Relaxed structures from a DFT study of these cases:
- an O vacancy with added F near the interface of SiO2 on the polar faces of 4H-SiC (model 3)
- an O vacancy near the interface of SiO2 on the polar faces of 4H-SiC (model 3)

They can include metastable forms and reference structures, such as a clean host or a free molecule. Learned potentials proposed many of the starting structures, and made any amorphous part.

A periodic cell (C91FH8O61Si119, net moment 1 μB), relaxed in r2SCAN:
280
Lattice="11.0972 0 0 -0.4268 11.089 0 -0.2774 0.1456 26.3739" pbc="T T T"
C 4.12 4.498 0.597
C 3.269 7.487 0.58
C 0.034 0.054 0.74
C 8.028 0.79 0.663
C 5.026 1.528 0.691
C 1.956 2.186 0.744
C 10.126 3.014 0.721
C 7.132 3.767 0.668
C 1.151 5.223 0.736
C 5.505 9.647 0.668
C 9.294 5.969 0.784
C 6.309 6.711 0.751
C 0.329 8.175 0.783
C 8.506 8.985 0.813
C 2.412 10.412 0.833
Si 3.712 2.754 1.226
Si 9.768 1.265 1.266
Si 6.734 2.03 1.301
Si 0.723 3.499 1.328
Si 8.846 4.244 1.313
Si 5.846 4.983 1.296
Si 2.862 5.741 1.257
Si 8.026 7.206 1.335
Si 5.008 7.943 1.291
Si 4.186 10.886 1.274
Si -0.108 6.458 1.36
Si 2.025 8.659 1.366
Si 10.226 9.448 1.398
Si 7.17 10.186 1.361
Si 1.621 0.546 1.612
C 9.727 1.277 3.193
C 6.725 2.023 3.191
C 3.72 2.762 3.158
C 0.744 3.499 3.222
C 8.852 4.237 3.208
C 5.856 4.981 3.187
C 2.882 5.731 3.171
C -0.1 6.46 3.244
C 8.014 7.217 3.222
C 5.007 7.942 3.19
C 7.162 10.164 3.233
C 4.166 10.889 3.191
C 2.037 8.666 3.254
C 10.174 9.426 3.276
C 1.612 0.544 3.403
Si 6.298 0.299 3.841
Si 8.437 2.51 3.83
Si 5.434 3.256 3.813
Si 2.456 4.002 3.821
Si 7.574 5.475 3.831
Si 4.581 6.216 3.825
Si 6.721 8.432 3.841
Si 3.342 1.049 3.878
Si 0.309 1.794 3.9
Si 10.563 4.737 3.854
Si 1.608 6.944 3.865
Si 9.724 7.696 3.873
Si 3.74 9.169 3.854
Si 0.765 9.886 3.939
Si 8.877 10.653 3.866
C 6.3 0.294 5.736
C 8.436 2.511 5.731
C 5.441 3.256 5.715
C 2.461 4 5.728
C 7.577 5.475 5.729
C 4.585 6.216 5.724
C 6.721 8.427 5.737
C 3.328 1.045 5.767
C 0.32 1.788 5.782
C 10.571 4.739 5.75
C 1.61 6.95 5.76
C 9.719 7.694 5.766
C 3.739 9.173 5.751
C 0.76 9.901 5.814
C 8.868 10.647 5.76
Si 6.723 2.022 6.347
Si 5.865 4.984 6.346
Si 1.61 0.553 6.403
Si 9.712 1.285 6.382
Si 3.74 2.773 6.367
Si 0.757 3.514 6.383
Si 8.863 4.242 6.355
Si 2.886 5.72 6.373
Si -0.096 6.464 6.387
Si 8.007 7.2 6.365
Si 5.013 7.936 6.368
Si 2.04 8.669 6.407
Si 10.143 9.415 6.41
Si 7.155 10.148 6.367
Si 4.171 10.894 6.38
C 6.721 2.018 8.231
C 8.872 4.247 8.239
C 5.863 4.984 8.233
C 8.014 7.202 8.25
C 1.605 0.554 8.298
C 9.717 1.28 8.259
C 3.733 2.771 8.251
C 0.762 3.512 8.274
C 2.882 5.723 8.267
C -0.089 6.473 8.28
C 5.01 7.933 8.258
C 2.035 8.675 8.298
C 10.145 9.418 8.302
C 7.157 10.14 8.256
C 4.162 10.891 8.263
Si 7.156 3.752 8.836
Si 10.989 0.057 8.932
Si 8.008 0.782 8.863
Si 5.004 1.536 8.872
Si 2.04 2.283 8.922
Si 10.148 3.003 8.879
Si 4.153 4.488 8.889
Si 1.18 5.236 8.919
Si 9.299 5.978 8.883
Si 6.308 6.711 8.869
Si 3.307 7.438 8.922
Si 0.329 8.194 8.946
Si 8.442 8.914 8.92
Si 5.444 9.657 8.885
Si 2.458 10.402 8.918
C 8.003 0.77 10.737
C 7.16 3.755 10.7
C 6.316 6.715 10.748
C -0.115 0.065 10.845
C 4.994 1.535 10.757
C 2.044 2.289 10.835
C 10.151 2.993 10.762
C 4.146 4.489 10.783
C 1.175 5.237 10.825
C 9.317 5.983 10.769
C 3.299 7.433 10.832
C 8.453 8.905 10.834
C 5.441 9.651 10.771
C 2.453 10.408 10.814
C 0.335 8.208 10.868
Si 6.721 2.022 11.287
Si 8.878 4.247 11.314
Si 5.874 4.986 11.312
Si 1.605 0.56 11.445
Si 9.666 1.294 11.431
Si 0.74 3.512 11.434
Si 8.022 7.159 11.44
Si 5.023 7.92 11.394
Si 7.153 10.139 11.39
Si 4.17 10.893 11.396
Si 3.762 2.779 11.473
Si 2.874 5.703 11.48
Si -0.088 6.477 11.471
Si 2.05 8.697 11.493
Si 10.147 9.436 11.517
C 6.717 2.002 13.097
C 8.905 4.258 13.133
C 5.857 4.992 13.129
C 1.605 0.593 13.334
C 0.713 3.515 13.338
C 5.029 7.889 13.269
C 7.14 10.116 13.266
C 4.189 10.889 13.281
C 9.616 1.307 13.361
C 2.869 5.684 13.435
C -0.062 6.488 13.392
C 8.027 7.115 13.368
C 2.082 8.727 13.426
C 3.796 2.784 13.45
C 10.152 9.462 13.478
Si 6.322 0.339 13.777
Si 6.741 8.358 13.85
Si 3.361 1.031 13.93
Si 0.245 1.79 13.851
Si 8.281 2.661 13.864
Si 5.649 3.305 13.895
Si 10.508 4.761 13.902
Si 7.537 5.27 13.887
Si 4.635 6.147 13.868
Si 1.653 7.002 14.035
Si 9.715 7.686 14.023
Si 3.855 9.167 13.97
Si 8.777 10.665 14.003
Si 2.409 3.925 14.064
Si 0.802 9.99 14.065
C 7.163 3.734 15.115
O 6.445 0.561 15.394
F 0.069 1.763 15.439
O 10.162 4.829 15.517
O 4.854 5.952 15.482
H 9.701 7.66 15.506
O 6.707 8.264 15.476
O 3.416 0.845 15.551
O 4.227 9.149 15.603
O 8.458 10.688 15.638
O 2.144 3.685 15.696
O 1.781 7.222 15.669
O 0.995 10.237 15.708
H 7.171 3.729 16.2
Si 5.551 8.755 16.501
Si 7.109 11.112 16.459
Si 2.364 0.176 16.584
Si 1.601 3.041 17.148
Si 10.509 4.857 17.091
Si 4.709 6.059 17.079
Si 1.854 6.775 17.222
O 1.628 1.423 17.299
O 6.3 9.961 17.288
O 7.909 1.213 17.466
O 0.025 3.415 17.477
O 0.585 5.871 17.46
O 3.173 5.903 17.496
O 5.219 7.542 17.516
O 5.5 4.866 17.804
O 2.694 10.53 17.802
O 9.326 5.469 18.025
O 1.806 7.862 18.415
Si 7.605 1.677 18.963
O 7.043 3.19 19.01
Si 5.724 4.103 19.209
Si 9.623 6.249 19.442
O 10.5 7.633 19.426
Si 2.571 10.528 19.415
O 4.476 3.162 19.629
O 6.53 0.69 19.687
Si 0.896 8.218 19.721
O 8.996 1.615 19.788
O 1.149 9.828 19.845
O 3.83 9.617 19.907
O 3.059 0.939 20.05
O 8.172 6.657 20.007
O 5.97 5.215 20.354
O 10.423 5.157 20.355
O 5.879 7.869 20.502
Si 3.844 2.173 20.759
Si 6.768 6.551 20.789
Si 4.773 8.932 21.029
O 1.351 7.616 21.167
Si 6.277 0.598 21.299
Si 9.049 1.691 21.396
O 5.018 1.532 21.676
O 2.918 3.046 21.749
O 5.581 10.154 21.745
O 9.406 3.187 21.847
Si 10.355 4.49 21.824
O 10.126 0.658 22.003
O 7.6 1.23 21.988
O 3.81 8.126 22.036
O 2.791 5.695 22.09
Si 2.465 7.272 22.293
O 0.692 4.134 22.45
O 7.107 6.396 22.37
Si 2.295 4.249 22.623
O 9.647 5.572 22.771
O 8.738 9.636 23.253
Si 8.257 6.002 23.426
Si 9.501 11.056 23.442
O 2.013 7.597 23.854
O -0.126 11.017 24.11
O 2.709 4.185 24.204
O 8.666 7.279 24.31
Si 8.057 8.742 24.419
O 9.03 0.833 24.462
O 7.774 4.909 24.487
O 6.45 8.618 24.518
O 5.282 4.138 24.601
O 7.14 2.431 24.658
O 3.958 9.114 24.678
O 5.959 11.104 24.658
O 4.076 6.408 24.751
Si 3.165 7.734 25.044
Si 3.917 4.824 25.102
Si 7.592 0.993 25.184
Si 6.76 3.88 25.189
Si 5.383 9.676 25.185
Si 0.821 0.392 25.558
O 1.361 1.967 25.697
O 8.54 9.441 25.787
O 1.745 10.547 25.782
H 4.756 1.656 25.965
H 9.882 3.183 25.996
H 0.819 5.362 26.011
H 6.051 6.855 26.029
H 9.052 6.129 26.069
H 0.051 8.332 26.059

A periodic cell (C91FH8O61Si119, charge +1), relaxed in r2SCAN:
280
Lattice="11.0972 0 0 -0.4268 11.089 0 -0.2774 0.1456 26.3739" pbc="T T T"
C 4.117 4.504 0.603
C 3.273 7.49 0.579
C 0.039 0.056 0.74
C 8.032 0.794 0.658
C 5.028 1.53 0.692
C 1.96 2.188 0.746
C 10.13 3.015 0.719
C 7.129 3.77 0.659
C 1.154 5.224 0.739
C 5.506 9.652 0.666
C 9.296 5.97 0.778
C 6.312 6.714 0.751
C 0.333 8.176 0.784
C 8.511 8.987 0.812
C 2.415 10.414 0.835
Si 3.716 2.757 1.227
Si 9.772 1.266 1.261
Si 6.737 2.032 1.295
Si 0.726 3.501 1.326
Si 8.846 4.245 1.303
Si 5.847 4.986 1.293
Si 2.864 5.746 1.259
Si 8.029 7.207 1.331
Si 5.012 7.946 1.287
Si 4.189 10.889 1.273
Si -0.106 6.458 1.356
Si 2.029 8.661 1.364
Si 10.23 9.45 1.396
Si 7.174 10.189 1.355
Si 1.625 0.547 1.612
C 9.733 1.276 3.193
C 6.731 2.022 3.191
C 3.727 2.761 3.162
C 0.751 3.498 3.224
C 8.857 4.236 3.205
C 5.862 4.98 3.189
C 2.887 5.731 3.175
C -0.095 6.459 3.245
C 8.02 7.216 3.223
C 5.013 7.942 3.19
C 7.169 10.164 3.232
C 4.173 10.889 3.193
C 2.043 8.665 3.256
C 10.181 9.426 3.278
C 1.618 0.543 3.405
Si 6.306 0.298 3.838
Si 8.443 2.508 3.825
Si 5.442 3.255 3.811
Si 2.463 4 3.819
Si 10.568 4.735 3.849
Si 7.581 5.474 3.826
Si 4.588 6.215 3.822
Si 6.728 8.432 3.837
Si 3.349 1.047 3.877
Si 0.315 1.792 3.897
Si 1.614 6.943 3.862
Si 9.73 7.695 3.869
Si 3.748 9.168 3.851
Si 0.772 9.885 3.936
Si 8.883 10.652 3.862
C 6.31 0.291 5.739
C 8.445 2.508 5.734
C 5.452 3.251 5.72
C 2.471 3.995 5.732
C 7.587 5.471 5.731
C 4.596 6.213 5.727
C 6.731 8.425 5.739
C 3.338 1.041 5.771
C 0.329 1.783 5.785
C 10.58 4.734 5.752
C 1.62 6.946 5.762
C 9.729 7.69 5.767
C 3.75 9.17 5.753
C 0.77 9.897 5.815
C 8.877 10.644 5.762
Si 6.734 2.017 6.347
Si 5.875 4.979 6.343
Si 1.621 0.548 6.397
Si 9.721 1.28 6.377
Si 3.752 2.768 6.364
Si 0.767 3.509 6.378
Si 8.872 4.238 6.351
Si 2.897 5.715 6.369
Si -0.086 6.459 6.381
Si 8.017 7.195 6.36
Si 5.025 7.932 6.364
Si 2.052 8.665 6.401
Si 10.152 9.411 6.403
Si 7.165 10.146 6.365
Si 4.182 10.89 6.378
C 6.736 2.01 8.243
C 8.884 4.238 8.244
C 5.876 4.977 8.238
C 1.619 0.547 8.304
C 9.73 1.274 8.265
C 3.748 2.763 8.257
C 0.774 3.504 8.28
C 2.895 5.714 8.269
C -0.077 6.464 8.281
C 8.025 7.194 8.25
C 5.025 7.927 8.259
C 2.05 8.667 8.297
C 10.156 9.413 8.302
C 7.17 10.137 8.264
C 4.177 10.885 8.27
Si 7.167 3.745 8.838
Si 11.002 0.049 8.922
Si 8.026 0.776 8.87
Si 5.02 1.528 8.877
Si 2.056 2.276 8.916
Si 10.16 2.996 8.874
Si 4.168 4.48 8.888
Si 1.194 5.228 8.91
Si 9.31 5.971 8.877
Si 6.32 6.704 8.866
Si 3.324 7.43 8.913
Si 0.343 8.188 8.934
Si 8.453 8.906 8.913
Si 5.459 9.649 8.885
Si 2.474 10.393 8.911
C 7.173 3.745 10.708
C 8.029 0.764 10.767
C 5.014 1.525 10.772
C 2.061 2.277 10.845
C 10.166 2.984 10.774
C 4.16 4.477 10.79
C 1.19 5.226 10.829
C 9.329 5.971 10.767
C 6.329 6.704 10.751
C 3.318 7.42 10.825
C 8.464 8.893 10.83
C 5.461 9.643 10.778
C 2.476 10.392 10.818
C 0.351 8.2 10.856
C -0.524 11.143 10.852
Si 6.74 2.019 11.305
Si 8.885 4.24 11.315
Si 5.887 4.978 11.316
Si 1.63 0.54 11.417
Si 9.699 1.286 11.428
Si 0.755 3.503 11.414
Si 8.033 7.148 11.435
Si 5.039 7.91 11.395
Si 7.173 10.125 11.399
Si 4.193 10.881 11.401
Si 3.783 2.771 11.479
Si 2.893 5.696 11.473
Si -0.077 6.473 11.453
Si 2.07 8.673 11.477
Si 10.153 9.416 11.499
C 6.745 1.994 13.12
C 8.913 4.246 13.137
C 5.867 4.984 13.138
C 1.637 0.552 13.342
C 5.044 7.88 13.274
C 7.165 10.108 13.277
C 4.214 10.874 13.29
C 0.726 3.507 13.378
C 2.883 5.678 13.427
C -0.049 6.484 13.36
C 8.039 7.103 13.368
C 2.104 8.693 13.405
C 9.66 1.305 13.496
C 3.809 2.774 13.481
C 10.154 9.44 13.45
Si 0.314 1.762 13.706
Si 6.348 0.326 13.791
Si 3.403 1.01 13.944
Si 8.29 2.674 13.911
Si 5.67 3.302 13.914
Si 10.498 4.787 13.889
Si 7.547 5.271 13.892
Si 4.646 6.141 13.878
Si 6.755 8.347 13.856
Si 1.655 6.98 14.032
Si 9.726 7.67 14.011
Si 3.87 9.15 13.982
Si 0.803 9.91 14.008
Si 8.795 10.626 14.042
Si 2.437 3.946 14.061
C 7.176 3.747 15.136
O 6.465 0.544 15.405
O 10.131 4.977 15.482
O 4.829 5.939 15.493
H 9.728 7.675 15.491
O 6.722 8.256 15.48
O 3.406 0.767 15.563
O 4.23 9.126 15.62
O 0.983 10.057 15.647
O 2.099 3.793 15.693
O 1.716 7.162 15.672
O 8.475 10.658 15.673
H 7.169 3.757 16.222
Si 2.177 0.166 16.432
O 1.093 1.407 16.404
Si 5.568 8.737 16.512
Si 7.119 11.101 16.487
Si 1.332 2.946 16.869
Si 10.44 4.932 17.063
Si 4.697 6.055 17.096
Si 1.816 6.768 17.243
O -0.164 3.4 17.282
O 6.305 9.947 17.303
O 7.913 1.218 17.472
O 0.619 5.765 17.529
O 3.164 5.955 17.531
O 5.249 7.524 17.522
O 5.461 4.84 17.806
O 2.299 10.871 17.871
O 9.27 5.56 17.979
F 2.264 2.981 18.128
O 1.712 7.911 18.382
Si 7.6 1.707 18.965
O 7.056 3.228 18.999
Si 5.712 4.106 19.227
Si 9.543 6.293 19.434
O 10.435 7.662 19.415
Si 2.436 10.621 19.469
O 6.5 0.746 19.678
O 4.493 3.149 19.676
Si 0.832 8.225 19.732
O 8.994 1.623 19.784
O 3.755 9.698 19.775
O 1.078 9.829 19.921
O 8.091 6.718 19.971
O 2.98 0.977 20.188
O 10.322 5.161 20.309
O 5.94 5.238 20.352
O 5.764 7.889 20.438
Si 3.828 2.211 20.826
Si 6.693 6.606 20.768
Si 4.681 8.995 20.931
O 1.272 7.569 21.156
Si 6.256 0.629 21.291
Si 9.051 1.683 21.395
O 5.017 1.565 21.719
O 5.517 10.179 21.668
O 2.913 3.103 21.798
O 9.423 3.174 21.847
Si 10.31 4.516 21.796
O 10.128 0.647 21.992
O 7.6 1.217 21.978
O 3.692 8.243 21.951
O 2.817 5.745 22.094
O 7.048 6.489 22.348
Si 2.421 7.308 22.277
O 0.671 4.24 22.407
Si 2.271 4.318 22.634
O 9.558 5.584 22.72
O 8.746 9.635 23.251
Si 8.188 6.037 23.399
Si 9.508 11.055 23.439
O 2.009 7.614 23.851
O -0.119 11.024 24.107
O 2.648 4.248 24.224
O 8.651 7.28 24.303
O 7.68 4.949 24.45
Si 8.06 8.749 24.419
O 9.033 0.832 24.455
O 6.453 8.636 24.52
O 7.161 2.446 24.648
O 5.229 4.087 24.608
O 3.962 9.117 24.669
O 5.955 11.12 24.655
O 4.085 6.414 24.751
Si 3.169 7.739 25.037
Si 3.894 4.833 25.108
Si 7.595 1.002 25.176
Si 6.727 3.881 25.175
Si 5.382 9.688 25.181
Si 0.828 0.394 25.556
O 1.37 1.968 25.699
O 8.553 9.44 25.788
O 1.75 10.547 25.784
H 4.755 1.658 25.967
H 9.889 3.182 25.993
H 0.826 5.363 26.013
H 6.055 6.858 26.03
H 9.053 6.133 26.062
H 0.056 8.333 26.06

A periodic cell (C91FH8O61Si119, charge -1), relaxed in r2SCAN:
280
Lattice="11.0972 0 0 -0.4268 11.089 0 -0.2774 0.1456 26.3739" pbc="T T T"
C 4.117 4.503 0.593
C 3.268 7.492 0.577
C 0.034 0.061 0.74
C 8.027 0.796 0.664
C 5.026 1.534 0.691
C 1.955 2.192 0.745
C 10.126 3.02 0.721
C 7.132 3.773 0.665
C 1.15 5.229 0.736
C 6.309 6.717 0.75
C 5.503 9.653 0.667
C 9.294 5.976 0.783
C 0.329 8.182 0.783
C 8.506 8.989 0.813
C 2.411 10.419 0.833
Si 3.713 2.761 1.229
Si 9.768 1.272 1.269
Si 6.735 2.037 1.303
Si 0.723 3.506 1.331
Si 8.846 4.251 1.314
Si 5.846 4.989 1.295
Si 2.862 5.747 1.257
Si 8.026 7.211 1.338
Si 5.007 7.948 1.291
Si 4.186 10.893 1.277
Si -0.108 6.465 1.361
Si 2.026 8.666 1.367
Si 10.226 9.454 1.401
Si 7.17 10.192 1.362
Si 1.621 0.552 1.614
C 9.729 1.285 3.193
C 6.727 2.031 3.192
C 3.722 2.769 3.158
C 0.747 3.507 3.222
C 8.855 4.245 3.208
C 5.859 4.988 3.185
C 2.885 5.739 3.169
C -0.098 6.468 3.243
C 8.016 7.225 3.223
C 5.009 7.95 3.188
C 7.165 10.172 3.233
C 4.169 10.897 3.191
C 2.039 8.675 3.253
C 10.177 9.435 3.277
C 1.614 0.552 3.403
Si 6.301 0.307 3.846
Si 8.44 2.518 3.835
Si 5.437 3.264 3.818
Si 2.459 4.009 3.825
Si 7.577 5.483 3.834
Si 4.584 6.224 3.827
Si 6.724 8.442 3.845
Si 3.344 1.057 3.884
Si 0.311 1.802 3.905
Si 10.566 4.745 3.858
Si 1.611 6.953 3.867
Si 9.726 7.706 3.876
Si 3.744 9.178 3.857
Si 0.768 9.895 3.943
Si 8.879 10.662 3.871
C 6.305 0.304 5.738
C 8.441 2.521 5.732
C 5.447 3.264 5.717
C 2.466 4.008 5.728
C 10.577 4.748 5.749
C 7.583 5.484 5.728
C 4.592 6.227 5.722
C 6.727 8.44 5.737
C 3.745 9.184 5.75
C 3.332 1.054 5.769
C 0.324 1.796 5.783
C 1.616 6.961 5.757
C 9.724 7.706 5.765
C 0.765 9.912 5.814
C 8.872 10.659 5.761
Si 1.615 0.563 6.414
Si 9.718 1.295 6.391
Si 6.73 2.031 6.357
Si 3.746 2.782 6.375
Si 0.762 3.522 6.391
Si 8.869 4.252 6.361
Si 5.871 4.993 6.351
Si 2.893 5.73 6.375
Si -0.09 6.475 6.389
Si 8.013 7.211 6.368
Si 5.02 7.947 6.372
Si 2.047 8.68 6.411
Si 10.148 9.428 6.417
Si 7.161 10.161 6.377
Si 4.176 10.904 6.388
C 6.731 2.027 8.238
C 8.88 4.256 8.239
C 5.871 4.995 8.232
C 8.021 7.215 8.246
C 1.612 0.566 8.304
C 9.725 1.292 8.263
C 3.741 2.78 8.254
C 0.769 3.522 8.276
C 2.892 5.733 8.26
C -0.083 6.486 8.273
C 5.021 7.947 8.256
C 2.045 8.688 8.293
C 10.151 9.436 8.303
C 7.165 10.157 8.263
C 4.17 10.903 8.266
Si 7.163 3.763 8.843
Si 8.025 0.797 8.889
Si 5.013 1.546 8.886
Si 2.047 2.293 8.939
Si 10.156 3.011 8.894
Si 4.161 4.497 8.894
Si 1.189 5.249 8.917
Si 9.306 5.99 8.882
Si 6.316 6.723 8.871
Si 3.317 7.449 8.92
Si 0.338 8.211 8.943
Si 8.45 8.928 8.926
Si 5.453 9.672 8.896
Si 2.466 10.415 8.932
Si 10.996 0.076 8.953
C 7.167 3.765 10.7
C 6.326 6.726 10.745
C 8.031 0.791 10.765
C 5.008 1.544 10.766
C 2.052 2.302 10.843
C 10.159 3.006 10.77
C 4.155 4.497 10.782
C 1.186 5.254 10.805
C 9.324 5.996 10.759
C 3.315 7.444 10.817
C 0.346 8.23 10.849
C 8.461 8.918 10.831
C 5.455 9.668 10.779
C 2.463 10.421 10.82
C -0.106 0.087 10.862
Si 6.736 2.034 11.305
Si 8.886 4.258 11.316
Si 5.882 4.996 11.315
Si -0.075 6.498 11.446
Si 8.033 7.172 11.44
Si 5.035 7.933 11.395
Si 7.17 10.158 11.405
Si 4.176 10.905 11.415
Si 1.608 0.582 11.489
Si 9.705 1.323 11.514
Si 3.769 2.785 11.489
Si 0.744 3.526 11.451
Si 2.882 5.716 11.471
Si 2.065 8.702 11.484
Si 10.154 9.455 11.514
C 6.731 2.016 13.113
C 8.907 4.272 13.128
C 5.866 5.004 13.128
C 0.718 3.562 13.308
C -0.056 6.523 13.337
C 5.045 7.901 13.265
C 7.162 10.134 13.277
C 4.201 10.9 13.303
C 1.624 0.594 13.352
C 2.885 5.702 13.411
C 8.037 7.128 13.363
C 2.1 8.71 13.405
C 9.661 1.347 13.475
C 3.802 2.789 13.459
C 10.157 9.479 13.453
Si 6.337 0.35 13.787
Si 6.756 8.374 13.849
Si 8.302 2.676 13.891
Si 5.654 3.318 13.902
Si 10.522 4.804 13.859
Si 7.548 5.284 13.886
Si 4.641 6.159 13.86
Si 3.349 1.031 13.958
Si 2.398 3.951 14.035
Si 1.648 6.991 14.018
Si 9.731 7.708 14.001
Si 3.861 9.17 13.968
Si 0.819 9.975 14.016
Si 8.804 10.692 14.029
Si 0.328 1.876 14.169
C 7.171 3.76 15.12
O 6.462 0.561 15.406
O 10.131 5.048 15.446
O 4.849 5.964 15.475
H 9.728 7.704 15.48
O 6.711 8.267 15.474
O 3.34 0.834 15.588
O 2.111 3.732 15.642
O 4.223 9.133 15.605
O 1.697 7.105 15.667
O 1.032 10.041 15.656
O 8.471 10.655 15.666
H 7.176 3.762 16.205
Si 5.551 8.745 16.5
Si 7.119 11.096 16.469
Si 1.834 11.157 16.542
Si 1.157 2.72 16.662
Si 10.425 4.836 17.016
O 1.222 1.135 17.116
Si 4.703 6.054 17.072
O 10.761 3.276 17.154
Si 1.802 6.648 17.218
O 6.295 9.951 17.294
O 7.916 1.199 17.476
O 0.601 5.662 17.53
O 3.183 5.897 17.508
O 5.231 7.531 17.517
O 5.508 4.866 17.797
O 2.64 10.536 17.796
F 2.016 3.227 17.959
O 9.277 5.494 17.975
O 1.723 7.79 18.373
Si 7.602 1.681 18.959
O 7.036 3.192 19.01
Si 5.703 4.092 19.197
Si 9.58 6.222 19.409
O 10.456 7.604 19.436
Si 2.529 10.513 19.401
O 4.473 3.137 19.621
O 6.527 0.691 19.683
Si 0.865 8.171 19.697
O 8.985 1.629 19.802
O 1.128 9.778 19.837
O 3.805 9.609 19.882
O 8.133 6.631 19.99
O 3.018 0.913 20.06
O 10.358 5.11 20.321
O 5.932 5.197 20.359
O 5.848 7.855 20.498
Si 3.813 2.159 20.733
Si 6.735 6.534 20.776
Si 4.747 8.931 21.007
O 1.328 7.573 21.152
Si 6.255 0.596 21.288
Si 9.027 1.69 21.406
O 4.988 1.517 21.661
O 2.903 3.038 21.741
O 5.562 10.148 21.726
Si 10.334 4.484 21.806
O 9.393 3.176 21.887
O 10.109 0.654 22.004
O 7.577 1.222 21.993
O 3.779 8.141 22.026
O 2.805 5.692 22.092
Si 2.449 7.265 22.278
O 0.683 4.158 22.429
O 7.085 6.39 22.361
Si 2.288 4.247 22.605
O 9.633 5.581 22.747
O 8.736 9.634 23.257
Si 8.244 6 23.408
Si 9.494 11.056 23.443
O 2.006 7.593 23.847
O -0.132 11.024 24.112
O 2.702 4.183 24.194
O 8.652 7.274 24.3
Si 8.052 8.739 24.419
O 9.025 0.83 24.466
O 7.772 4.907 24.476
O 6.445 8.623 24.521
O 5.277 4.139 24.6
O 7.135 2.433 24.659
O 4.071 6.408 24.748
O 3.954 9.115 24.676
O 5.953 11.108 24.66
Si 3.159 7.734 25.035
Si 3.908 4.823 25.094
Si 7.586 0.996 25.186
Si 6.757 3.884 25.186
Si 5.377 9.679 25.186
Si 0.819 0.399 25.559
O 1.359 1.974 25.697
O 8.542 9.434 25.786
O 1.744 10.556 25.781
H 4.756 1.663 25.966
H 9.883 3.19 25.996
H 0.819 5.368 26.011
H 6.051 6.861 26.029
H 9.05 6.137 26.067
H 0.05 8.34 26.059
